| formula | space group | case | method | result |
|---|---|---|---|---|
| monoclinic NbO8TaY2 | C2 | - | HSE06 | volume per atom 12.2 Å3/atom |
| trigonal Be2LiNaP2 | P-3m1 | (11-20) face, 9.1 Å thin film | HSEsol | EA 3.01 eV |
| hexagonal Al3Ge2PtY3 | P-62m | (10-10) face, 6.0 Å thin film | r²SCAN | mean nearest-neighbour (NN) spacing 2.742 Å; vertical distance between the film's topmost and bottommost nuclei 4.911 Å; separation of the closest pair of atoms 2.672 Å |
| orthorhombic Ag2HgPd4 | Immm | - | r²SCAN | mean interatomic distance between mercury and its 12 nearest neighbouring atoms 2.871 Å |